Simulation summary

Crystal, Space group, Case, Functional, Total spin magnetic moment of the cell [μ_B], max. atomic spin moment m_s [μ_B]
tetragonal Ge1 O8 Ti1 Zr2, #82, "Al_Ge center, 1 in 4", r²SCAN+rVV10, 1, 0.095
VMoO5, P4/n, "Sb substituting for V, 1 in 4", optB88-vdW, 2, 0.688